According to MGGAC, tetragonal CO₂ (P4₂/mnm) (at 0.5 GPa) (remark: doubtful) has an orientationally averaged effective hole mass (harmonic average) of 3.191 m_0.

At the rev-vdW-DF2 level, monoclinic Ac₄SiGeI₄ (P2/m) (biaxially strained by -1.2% in the (001) plane) (remark: doubtful: the gap is so narrow that the bands may be inverted) shows an orientationally averaged effective hole mass (harmonic average) of 0.346 m_0.

At the DFT-LDA level, triclinic C₆H₂B₂Cl₂O₄ (P1̄) (at 6 GPa) (remark: doubtful) shows an orientationally averaged effective hole mass (harmonic average) of 1.166 m_0.

According to DFT (r2SCAN), BeHgZn2Se4 (R3m) has an orientationally averaged effective hole mass (harmonic average) of 0.316 m_0.

At the optB88-vdW level, monoclinic CBr₃F₃Ge (C2/m) (at 1 GPa) shows an orientationally averaged effective hole mass (harmonic average) of 1.808 m_0.

According to DFT-LDA, tetragonal Sc₂Sr₂O₅ (P4/mmm) (uniaxial [100] strain of -2%) (remark: doubtful) has an orientationally averaged effective hole mass (harmonic average) of 1.163 m_0.

At the TASK level, tetragonal TaCdNO₂ (P4mm) shows an orientationally averaged effective hole mass (harmonic average) of 1.198 m_0.

According to GLLB-SC, rock-salt CaO (Fm-3m) has an orientationally averaged effective hole mass (harmonic average) of 1.117 m_0.

According to rSCAN, MgBe3Se4 (P-43m) (-1.5% biaxial strain in the (001) plane) has an orientationally averaged effective hole mass (harmonic average) of 0.466 m_0, a strain energy E_s of 3.165 meV per atom and a mean in-plane stress σ_∥ (positive = tensile) of -1.738 GPa.

At the LMBJ level, orthorhombic PdCs₂O₂ (Immm) shows an orientationally averaged effective hole mass (harmonic average) of 1.733 m_0.

According to BLYP, orthorhombic Cd₃MgSe₃Te (Amm2) (in the unit cell of MgZn₃Se₃Te) (remark: doubtful: a control may not isolate what it is meant to, or may not be quite as described) has an orientationally averaged effective hole mass (harmonic average) of 0.264 m_0.

According to DFT (PBEsol), tetragonal GaIn₄P₅ (I4̄) has an orientationally averaged effective hole mass (harmonic average) of 0.137 m_0, a Voigt–Reuss–Hill shear modulus of 35.50 GPa, a VRH Young's modulus of 91.10 GPa, a second-order elastic constant C11 of 109.5 GPa and a second-order elastic constant C12 of 45.81 GPa.

According to DFT (PBEsol), monoclinic C₄H₇BrINTe₂ (Cc) (uniaxial [001] strain of +2%) has an orientationally averaged effective hole mass (harmonic average) of 2.435 m_0, a strain energy E_s of 0.233 meV per atom and a uniaxial normal stress (compression negative) of 0.203 GPa.

At the optB88-vdW level, tetragonal CFN (P4/nmm) (remark: doubtful) shows an orientationally averaged effective hole mass (harmonic average) of 2.781 m_0.

According to DFT (PBEsol), monoclinic Na₃Rb₂Br₅ (C2/m) has an orientationally averaged effective hole mass (harmonic average) of 1.239 m_0.

According to DFT (r2SCAN), RbNa2P (Pmmn) (remark: doubtful) has an orientationally averaged effective hole mass (harmonic average) of 1.330 m_0.

At the DFT-LDA level, tetragonal CS₂ (P4₂/mnm) (remark: doubtful) shows an orientationally averaged effective hole mass (harmonic average) of 0.971 m_0.

According to SCAN, GePtO4 (I41md) has an orientationally averaged effective hole mass (harmonic average) of 1.803 m_0.

According to rVV10, TaNbI6Br2 (C2) (-0.75% uniaxial strain along [010]) (remark: doubtful: the gap is so narrow that the bands may be inverted) has an orientationally averaged effective hole mass (harmonic average) of 0.687 m_0.

According to DFT-LDA, Zn2SiO4 (I-42d) (-2% uniaxial strain along [001]) (remark: doubtful) has an orientationally averaged effective hole mass (harmonic average) of 2.923 m_0.

According to TASK, trigonal Mo₂W₂SeTe₇ (P3m1) (uniaxial [11̄00] strain of -1%) (remark: doubtful) has an orientationally averaged effective hole mass (harmonic average) of 0.709 m_0.

According to DFT (PBEsol), triclinic NbTaAl₂O₈ (P1̄) (remark: doubtful) has an orientationally averaged effective hole mass (harmonic average) of 1.616 m_0.

At the TASK level, SrMgSCl2 (P2/m) (remark: doubtful) shows an orientationally averaged effective hole mass (harmonic average) of 1.199 m_0.

According to DFT (r2SCAN), triclinic Nb₄AgCu₃O₁₂ (P1) (at 2.5 GPa) (remark: doubtful) has an orientationally averaged effective hole mass (harmonic average) of 2.539 m_0.